DFT results

Task: estimate the r2SCAN meta-GGA result for Be_i at the Sb-terminated core of the 30° Shockley partial in GaSb in F4̄3m (Burgers vector 1/6⟨112⟩, line along ⟨110⟩, glide plane (111), core structure: glide set, with its core atoms paired along the line, one defect per 17.3 Å of line).
Answer: distance from Be to its nearest atom (in the bulk, charge 0) 2.46 Å, Löwdin charge of Be (in the bulk, charge 0) 1.31 e and relaxation volume (in the bulk, charge 0) 4.2 Å³

Q: What does r2SCAN meta-GGA give for Be on Al's site at the As core of the 90° Shockley partial in AlAs in F-43m (Burgers vector 1/6⟨112⟩, line along ⟨110⟩, glide plane (111), core structure: glide set, with the double-period reconstruction, one defect per 16.1 Å of line)?
A: The distance from Be to its nearest atom (at the core, charge -1) is 2.26 Å, the Löwdin charge of Be (at the core, charge -1) is 1.37 e, the distance of its best site from the core's centre (charge -1) is 1.2 Å and the excess Voronoi volume of its best site in the clean core (charge -1) is 2.5 %.

Q: What does r2SCAN meta-GGA give for positive (interstitial-type) Frank partial with an Be interstitial in Si in Fd3̄m (Burgers vector 1/3⟨111⟩, line along ⟨110⟩, fault plane (111), core structure: 5/7 ring, with every atom fourfold, one defect per 15.4 Å of line)?
A: The distance from Be to its nearest atom (at the core, charge 0) is 2.13 Å, the Löwdin charge of Be (at the core, charge 0) is 1.33 e, the distance of its best site from the core's centre (charge 0) is 2.0 Å and the excess Voronoi volume of its best site in the clean core (charge 0) is 2.4 %.